Formula & Symmetry & Case & Functional & Remark & Surface formation energy [J/m2] \\
\hline
Cd$_{2}$Ge$_{2}$AsP$_{3}$ & C2, #5 & (210) face & r²SCAN & - & 0.71 \\
In$_{2}$Ga$_{4}$O$_{9}$ & P$\bar{3}$c1, #165 & (10$\bar{1}$3) face & r²SCAN & - & 1.45 \\
NbVInC & P6$_{3}$mc, #186 & (0001) face & r²SCAN & - & 1.84 \\
Sc$_{2}$CuGa$_{8}$ & P4/mmm, #123 & (100) face & r²SCAN & - & 0.97 \\
Ba$_{5}$Bi$_{3}$O & Fmmm, #69 & (111) face & r²SCAN & - & 0.47 \\
Ni$_{7}$PdGe$_{8}$ & P$\bar{1}$, #2 & (01$\bar{1}$) face, nonmagnetic calculation & r²SCAN & - & 1.39 \\
Na$_{2}$Er$_{2}$B$_{2}$SeO$_{10}$ & P2$_{1}$/c, #14 & (101) face & r²SCAN & - & 1.00 \\
Mn$_{3}$Pd$_{7}$ & C2/m, #12 & (30$\bar{1}$) face & r²SCAN & - & 1.71 \\
K2CdO2 & Pbcn & (010) surface & r²SCAN & - & 0.54 \\
Cs$_{2}$TeO$_{4}$ & Pnma, #62 & (001) face & r2SCAN+rVV10 & - & 0.30 \\
Y$_{11}$Ge$_{10}$ & I4/mmm, #139 & (103) face & r²SCAN & - & 1.16 \\
DyAuIn & P$\bar{6}$2m, #189 & (30$\bar{3}$2) face & r²SCAN & - & 1.16 \\
CuBe$_{2}$GaS$_{4}$ & I$\bar{4}$, #82 & (103) face & r²SCAN & - & 0.76 \\
TiCrC$_{2}$ & P6$_{3}$/mmc, #194 & (10$\bar{1}$2) face & r²SCAN & - & 2.38 \\
In$_{7}$Te & Fm$\bar{3}$m, #225 & (111) face & r2SCAN+rVV10 & - & 0.43 \\
low-temperature Mn$_{4}$Al$_{11}$ & - & (10$\bar{1}$) face & r²SCAN & - & 1.41 \\
MnRh4 & I4/m & (101) surface & r²SCAN & - & 2.46 \\
LiRuIn$_{2}$ & Fm$\bar{3}$m, #225 & (100) face & r2SCAN+rVV10 & - & 1.51 \\
Sr$_{2}$BiScO$_{6}$ & P2$_{1}$/c, #14 & (10$\bar{1}$) face & r²SCAN & - & 1.27 \\
Y$_{4}$IrCd & F$\bar{4}$3m, #216 & (100) face & r²SCAN & - & 1.20 \\
Ca$_{4}$Cu & C2/m, #12 & (201) face & r²SCAN & - & 0.52 \\
Sr$_{3}$Zn$_{2}$ & Cmmm, #65 & (061) face & r²SCAN & perhaps lowered by a distortion & 0.48 \\
ZrCoP & Pnma, #62 & (101) face, nonmagnetic calculation & r2SCAN+rVV10 & - & 2.34 \\
Nb$_{4}$NiGe & P4/mcc, #124 & (102) face, nonmagnetic calculation & r²SCAN & - & 2.46 \\
InTe5 & Cm & (112) surface & r2SCAN+rVV10 & - & 0.26 \\
Hg$_{4}$CdSe$_{5}$ & I$\bar{4}$m2, #119 & (100) face & r²SCAN & - & 0.23 \\
Ta$_{5}$Ga$_{2}$C$_{3}$ & R$\bar{3}$m, #166 & (10$\bar{1}$1) face & r²SCAN & - & 2.40 \\
Tl$_{2}$Mn$_{3}$F$_{8}$ & R$\bar{3}$m, #166 & (0001) face & r2SCAN+U & - & 0.07 \\
InSe & I4/mmm, #139 & (101) face & r2SCAN+rVV10 & - & 0.40 \\
Zn$_{2}$Sn$_{2}$AsP$_{3}$ & C2, #5 & (10$\bar{1}$) face & r²SCAN & - & 0.87 \\
Fe$_{5}$Ni$_{2}$ & I4/mmm, #139 & (107) face & r²SCAN & - & 2.40 \\
Sr$_{2}$NbO$_{4}$ & I4/mmm, #139 & (110) face & PBEsol & - & 1.05 \\